First-principles data

* Hf2CSb (P63/mmc): PET-OMat-S (machine-learned potential) lowest ω_opt(Γ) (< 0 if imaginary) 56.12 cm⁻¹
* rhombohedral MgAu₄CuAl₂ (R-3m, rhombohedral): EAM (force field) lowest ω_opt(Γ) (< 0 if imaginary) 40.33 cm⁻¹
* monoclinic SrSnS₂ (P2₁/m, monoclinic): DFT-PBEsol lowest ω_opt(Γ) (< 0 if imaginary) 41.50 cm⁻¹
* tetragonal Nb₅Cr₄Al (P4/mmm, tetragonal): DFT-PBEsol lowest ω_opt(Γ) (< 0 if imaginary) 42.34 cm⁻¹
* tetragonal Ag₂CuSnTe₄ (I-42m, tetragonal): DFT-PBEsol lowest ω_opt(Γ) (< 0 if imaginary) 43.30 cm⁻¹
* trigonal Mg₃IrCu₂ (P-3m1, trigonal): DFT-PBEsol lowest ω_opt(Γ) (< 0 if imaginary) 55.27 cm⁻¹
* orthorhombic Zr₃S (Cmcm, orthorhombic): DFT-PBEsol lowest ω_opt(Γ) (< 0 if imaginary) 96.48 cm⁻¹
* trigonal Ge₃SeTe₂ (P3m1, trigonal): DFT-PBEsol lowest ω_opt(Γ) (< 0 if imaginary) 64.83 cm⁻¹
* tetragonal ScZrInGa (P4mm, tetragonal): DFT-PBEsol lowest ω_opt(Γ) (< 0 if imaginary) 95.41 cm⁻¹
* trigonal HgGeSe (P3m1, trigonal): DFT-PBEsol lowest ω_opt(Γ) (< 0 if imaginary) 69.06 cm⁻¹
* rhombohedral Ti₂Mo₅ (R-3m, rhombohedral): EAM (force field) lowest ω_opt(Γ) (< 0 if imaginary) 152.9 cm⁻¹
* monoclinic Pd₂Au₅Ag₂ (C2/m, monoclinic): EAM (force field) lowest ω_opt(Γ) (< 0 if imaginary) 53.90 cm⁻¹
* orthorhombic MgZn₂S₂Se (Imm2, orthorhombic): SOGGA lowest ω_opt(Γ) (< 0 if imaginary) 65.04 cm⁻¹, orientationally averaged electronic relative permittivity εr,∞ 5.720, static refractive index n(0) averaged over directions 2.392
* rhombohedral Sn₄Bi₂P (R-3m, rhombohedral): MACE-MPA-0 (machine-learned potential) lowest ω_opt(Γ) (< 0 if imaginary) 37.78 cm⁻¹
* tetragonal SrMgAu₅ (I-4m2, tetragonal): PET-OMAD-S (machine-learned potential) lowest ω_opt(Γ) (< 0 if imaginary) 51.74 cm⁻¹
* Fe8Co (I4/mmm): MEAM (force field) lowest ω_opt(Γ) (< 0 if imaginary) 91.49 cm⁻¹
* NiAl12 (Im-3): DFT-PBEsol lowest ω_opt(Γ) (< 0 if imaginary) 115.2 cm⁻¹
* tetragonal Sc₅SiSe₄ (I4/m, tetragonal): DFT-PBEsol lowest ω_opt(Γ) (< 0 if imaginary) 91.82 cm⁻¹
* monoclinic MgV₂Cl₆ (C2/m, monoclinic): rVV10 (remark: not the ground state) lowest ω_opt(Γ) (< 0 if imaginary) 78.40 cm⁻¹
* hexagonal Sc₆MnAs₂ (P-62m, hexagonal): PET-OMat-S (machine-learned potential) lowest ω_opt(Γ) (< 0 if imaginary) 116.3 cm⁻¹
* monoclinic W₂CoNi (C2/m, monoclinic): MACE-MPA-0 (machine-learned potential) lowest ω_opt(Γ) (< 0 if imaginary) 68.03 cm⁻¹
* Fe3Co2Pd (P4/mmm): EAM (force field) (remark: doubtful: it relaxed to a cell whose proportions differ from the given one's by over 8%) lowest ω_opt(Γ) (< 0 if imaginary) 119.9 cm⁻¹
* orthorhombic CoNi₂ (Immm, orthorhombic): MEAM (force field) lowest ω_opt(Γ) (< 0 if imaginary) 197.1 cm⁻¹
* monoclinic BaZnIn (C2/m, monoclinic): DFT-PBEsol lowest ω_opt(Γ) (< 0 if imaginary) 53.22 cm⁻¹
* orthorhombic Au₆CuAl₂ (Fmmm, orthorhombic): PET-OMat-S (machine-learned potential) lowest ω_opt(Γ) (< 0 if imaginary) 40.65 cm⁻¹
* orthorhombic Co₇Cu (Imm2, orthorhombic): EAM (force field) lowest ω_opt(Γ) (< 0 if imaginary) 92.81 cm⁻¹
* Ti5Ru4Rh (P4/mmm): PET-OMAD-S (machine-learned potential) lowest ω_opt(Γ) (< 0 if imaginary) 66.50 cm⁻¹
* orthorhombic La₃PAs₂ (Immm, orthorhombic): DFT-PBEsol lowest ω_opt(Γ) (< 0 if imaginary) 95.18 cm⁻¹
* trigonal ScAu₂Zn₂Ga (P-3m1, trigonal): DFT-PBEsol lowest ω_opt(Γ) (< 0 if imaginary) 55.58 cm⁻¹
* monoclinic CaAs₂ (P2₁/m, monoclinic): SevenNet-0 (machine-learned potential) (remark: doubtful: it relaxed to a cell whose proportions differ from the given one's by over 8%) lowest ω_opt(Γ) (< 0 if imaginary) 52.51 cm⁻¹
* tetragonal LaYAgZn (P4mm, tetragonal): DFT-PBEsol lowest ω_opt(Γ) (< 0 if imaginary) 76.29 cm⁻¹
* Bi3InSe6 (Cmc21): PET-OMat-S+D3(BJ) (machine-learned potential) lowest ω_opt(Γ) (< 0 if imaginary) 22.51 cm⁻¹